| compound | symmetry | system | theory | result |
|---|---|---|---|---|
| RuCo3 | No. 194 | Ir on the Ru site, 1 in 6 | GGA-PBEsol | mean density of states in a window of roughly ±0.4 eV centred on EF 1.421 states/eV per atom; spin polarisation in the vicinity of the Fermi level 14.94 %; total spin moment ms of the cell 19.23 μB; maximum local spin moment 1.024 μB |
| Hg2AsI | No. 160 | - | GGA-PBEsol | mean density of states in a window of roughly ±0.4 eV centred on EF 0.113 states/eV per atom |
| In4BaSi3 | No. 123 | - | PBE+SOC | mean density of states in a window of roughly ±0.4 eV centred on EF 0.491 states/eV per atom |
| CoNiAl3 | R3m | - | GGA-PBE | mean density of states in a window of roughly ±0.4 eV centred on EF 0.830 states/eV per atom; spin polarisation in the vicinity of the Fermi level -37.70 %; maximum local spin moment 1.173 μB |